At the r2SCAN+rVV10 level, the (210) surface of UO3 (Pm-3m) shows a surface energy of 0.82 J/m2.
According to r2SCAN+rVV10, a (211)-oriented surface of pyrite iron disulphide (Pa-3) (spin-unpolarized) (remark: may be polar) has a surface energy of 1.80 J/m2.
At the GGA-PBE level, a (211)-oriented surface of InNY3 (Pm-3m) shows a surface energy of 1.36 J/m2.
According to r2SCAN+rVV10, a (100)-oriented surface of K2PbPt (Cmcm) has a surface energy of 0.10 J/m2.
At the r²SCAN level, a (010)-oriented surface of H2Pt6Rh9Ti3 (C2) shows a surface energy of 1.26 J/m2.
At the r2SCAN+rVV10 level, a (10-1)-oriented surface of Cl4LiTl (P2_1/c) shows a surface energy of 0.25 J/m2.
At the r2SCAN+rVV10 level, a (001)-oriented surface of Be2CaN2 (I4/mcm) shows a surface energy of 1.33 J/m2.
At the r2SCAN+rVV10 level, the (01-18) surface of Cd3Zn2Cl10 (R-3m) shows a surface energy of 0.19 J/m2.
According to r²SCAN, a (110)-oriented surface of diamond cubic elemental silicon (Fd-3m) has a surface energy of 1.73 J/m2. In the lab, it shows a surface energy of 1.81 J/m² (single crystal, (110) face, double cantilever beam).
At the r²SCAN level, a (331)-oriented surface of NaCl-type vanadium monohydride shows a surface energy of 2.07 J/m2.
At the r2SCAN+rVV10 level, the (011) surface of TlCl3 (Pnnm) shows a surface energy of 0.24 J/m2.
At the r²SCAN level, the (110) surface of B2 RhAl (Pm-3m) shows a surface energy of 1.98 J/m2.
At the GGA-PBE level, the (10-11) surface of BaAgBi (P63/mmc) shows a surface energy of 0.46 J/m2.
According to r2SCAN+rVV10, a (20-1)-oriented surface of titanium oxydibromide (C2) has a surface energy of 0.23 J/m2.
At the r²SCAN level, the (100) surface of MgPtAs (F-43m) shows a surface energy of 1.12 J/m2.
According to r2SCAN+rVV10, a (112)-oriented surface of tetragonal platinum monosulfide has a surface energy of 1.35 J/m2.
At the r2SCAN+rVV10 level, a (0001)-oriented surface of CHf2Tl3 (P-3m1) shows a surface energy of 0.45 J/m2.
According to r²SCAN, a (11-21)-oriented surface of beryllium aluminum oxide (P-3m1) has a surface energy of 2.01 J/m2.
At the r2SCAN+rVV10 level, a (0001)-oriented surface of C6Yb (P6_3/mmc) shows a surface energy of 0.66 J/m2.
According to r²SCAN, the (110) surface of Pd3Pb (Pm-3m) has a surface energy of 1.28 J/m2.
At the GGA-PBE level, the (111) surface of LaPt (Cmcm) shows a surface energy of 0.78 J/m2.
According to r2SCAN+rVV10, a (102)-oriented surface of La2O2Sb (I4/mmm) has a surface energy of 0.90 J/m2.
According to r2SCAN+rVV10, the (001) surface of Sr2HfZrSb2 (P-4m2) has a surface energy of 0.43 J/m2.
According to r2SCAN+rVV10, a (01-15)-oriented surface of bismuth arsenide (R3m) has a surface energy of 0.51 J/m2.